First-principles data

Crystal  Space group  Functional  Result
KBaTiF$_6$  C2/c, #15  r2SCAN+U  electron density of states mass 19 m_e; effective density of conduction states at 300 K 2.1e+21 per cm³; distance to the next conduction band of its spin 0.00 eV; distance to the conduction bottom of the other spin 0.60 eV; hole density of states mass 16 m_e; effective density of valence states at 300 K 1.6e+21 per cm³
Sc$_5$Ni$_4$Cu  P4/mmm, #123  DFT-r2SCAN  electrons per atom (filled shells, Sc 3d) 2.0; band centre from the Fermi level (filled shells, Sc 3d) -2.17 eV; electrons per atom (filled shells, Ni 3d) 8.9; band centre from the Fermi level (filled shells, Ni 3d) -2.15 eV; electrons per atom (filled shells, Cu 3d) 9.7; band centre from the Fermi level (filled shells, Cu 3d) -3.35 eV
Na$_3$PuCl$_8$  P2, #3  r2SCAN+U  mean Bader basin volume (Na) 9.6 Å³; mean Bader basin volume (Pu) 18.1 Å³; mean Bader basin volume (Cl) 35.6 Å³
Ga$_2$O(PO$_4$)  P$\bar{1}$, #2  DFT-r2SCAN  mean Bader charge (Ga) 1.73 e; mean Bader charge (P) 3.88 e; mean Bader charge (O) -1.47 e
CrRh2Cu  P4/mmm  DFT-r2SCAN  plasma frequency 4.14 eV; rms Fermi velocity 3.23 ×10⁵ m/s; resistivity times mean free path 10.4 ×10⁻¹⁶ Ω m²; lowest plasma frequency 2.99 eV; highest plasma frequency 4.61 eV; resistivity times mean free path along best axis 8.47 ×10⁻¹⁶ Ω m²
VFe$_4$Ga  Cmmm, #65  DFT-r2SCAN  permittivity at 633 nm (ε1) 4.9; permittivity at 633 nm (ε2) 25
Sr4PtAu3  Pmm2  DFT-r2SCAN  resistivity times mean free path along worst axis 34.7 ×10⁻¹⁶ Ω m²
Y$_2$Pt$_2$Ag  P4/mbm, #127  DFT-r2SCAN  shear modulus 35.3 GPa; Young's modulus 95.3 GPa; Poisson ratio 0.35; density 10.4 g/cm³; hydrostatic bulk modulus 106 GPa; universal anisotropy index 0.37
RbKCd$_3$O$_4$  Cm, #8  DFT-r2SCAN  volume 19 Å³ per atom
BaSr$_2$In$_6$O$_{12}$  P$\bar{6}$, #174  DFT-r2SCAN  distance to the next valence band 0.00 eV
Ag$_5$Sn  C2, #5  DFT-r2SCAN  interband ε2 (3 eV) 5.0; interband ε2 (5 eV) 4.1
Na$_3$MoO$_4$F  Pnma, #62  DFT-r2SCAN  electron mass (along a) 3.8 m_e; electron mass (along b) 7.0 m_e
Ag2Au2In  C2/c  DFT-r2SCAN  mean Bader charge (Ag) 0.08 e; mean Bader charge (Au) -0.45 e; mean Bader charge (In) 0.73 e
LiCaGaF6  P-31c  DFT-HSE06  theoretical band gap 9.2 eV
MnIn2TiO6  R3  r2SCAN+U  electrons per atom (filled shells, Ti 3d) 1.9; band centre from the valence band top (filled shells, Ti 3d) -4.32 eV; electrons per atom (filled shells, O 2p) 5.0; band centre from the valence band top (filled shells, O 2p) -3.58 eV
CaSc$_3$Ag$_4$  P4/mmm, #123  DFT-r2SCAN  field gradient Vzz (Ca) -0.17 ×10²¹ V/m²; field gradient's asymmetry (Ca) 0.00; quadrupole coupling size (Ca) 0.172 MHz; highest NQR line (Ca) 0.037 MHz; field gradient Vzz (Ag) 3.38 ×10²¹ V/m²; field gradient's asymmetry (Ag) 0.62